* elementary step CH2* + * → CH* + H* on NiAl(100) with Al termination: harmonic transition-state theory on RPBE//rev-vdW-DF2 decadic logarithm of the forward rate coefficient in s⁻¹ at 200 °C -3.0, decadic logarithm of the forward rate coefficient in s⁻¹ at 300 °C -0.1, decadic logarithm of the forward rate coefficient in s⁻¹ at 400 °C 2.0, lg(k_rev/s⁻¹) at 300 °C, site-normalised, unit coverages -0.8
* the reaction Ta(CH3)3Cl2* → Ta(CH3)3Cl* + Cl* on Si-terminated TaSi2(10-12) precovered with 7.9 Cl per nm², 1.53 nm² cell: harmonic transition-state theory on optB88-vdW//rev-vdW-DF2 (remark: the same calculation in rev-vdW-DF2 missed its lab check on clean surfaces' barriers; the surface itself rearranges; the layer rearranges into a lower form than its reference; the layer has a lower arrangement that the search missed; counts from the reactant's rearranged layer; the top may be too high, as its layer is in a higher form than the reactant's; may include a further rebuilding of the surface; no saddle was found on the path; may be too fast, as any rise to the separated fragments isn't counted) decadic logarithm of the forward rate coefficient in s⁻¹ at 200 °C 2.1, decadic logarithm of the forward rate coefficient in s⁻¹ at 300 °C 4.4, decadic logarithm of the forward rate coefficient in s⁻¹ at 400 °C 6.0
* the reaction CoCl2* + SiH3* → CoCl* + SiH3Cl* on Co/Si-terminated CoSi2(110): harmonic transition-state theory on rev-vdW-DF2 (remark: this method missed its lab check on barriers; further bonds break past the saddle) log₁₀(k_1/s⁻¹), forward step, per site with θ = 1 for each adsorbed reactant, T = 200 °C 2.0, log₁₀(k_1/s⁻¹), forward step, per site with θ = 1 for each adsorbed reactant, T = 300 °C 3.9, log₁₀(k_1/s⁻¹), forward step, per site with θ = 1 for each adsorbed reactant, T = 400 °C 5.3, lg(k_rev/s⁻¹) at 300 °C, site-normalised, unit coverages 2.8
* the reaction Mo(NH2)(CO)4* → Mo(NH)(CO)4* + H* on Mo/N-terminated β-Mo2N(001): harmonic transition-state theory on r2SCAN+rVV10//rev-vdW-DF2 (remark: the same calculation in rev-vdW-DF2 missed its lab check on barriers; a ligand is bound by another atom than usual; the barrier may be far too high, as the path may not begin at the reactant's lowest pose) decadic logarithm of the forward rate coefficient in s⁻¹ at 200 °C -2.7, decadic logarithm of the forward rate coefficient in s⁻¹ at 300 °C 0.1, decadic logarithm of the forward rate coefficient in s⁻¹ at 400 °C 2.2